DFT results

[r2SCAN ΔSCF] TiN(111)/m-HfO₂(001)/TiN(111) stack, Ti atom (bonded to 3 N at 2.01 to 2.10 Å and 2 O at 2.02 to 2.19 Å; 2.0 Å from the defect's centre; in the electrode's outer plane) at an O vacancy (0.9 Å outside the electrode's outer plane) in a stack (remark: atoms' shifts narrowly missed their lab check; one small model of the interface): Ti 2p chemical shift relative to the same atom in the absence of the defect = -0.34 eV